Calculations on KTcF6 (potassium technetium fluoride) (#132) with r2SCAN+rVV10 (remark: the magnetic order is undecided) yield a maximum on-site magnetic moment of 1.07 μB, a magnetization of 0.00 T and an E(lowest non-FM order) − E(FM) of -1 meV per magnetic atom.
With DFT-r2SCAN, we obtain for LiCrSe2 (lithium chromium selenide) (#227) a maximum on-site magnetic moment of 2.97 μB, a magnetization of 0.47 T and an E(lowest non-FM order) − E(FM) of 13.2 meV per magnetic atom.
Calculations on TlVF3 (thallium vanadium fluoride) (#186) with r2SCAN+U yield a maximum on-site magnetic moment of 2.21 μB, a magnetization of 0.00 T and an E(lowest non-FM order) − E(FM) of -93 meV per magnetic atom.
With DFT-r2SCAN, we obtain for Ti4VN5 (titanium vanadium nitride) (#139) a maximum on-site magnetic moment of 1.44 μB, a magnetization of 0.00 T, an absolute value of the spin polarization at EF of 0.0 % and an E(lowest non-FM order) − E(FM) of -117 meV per magnetic atom.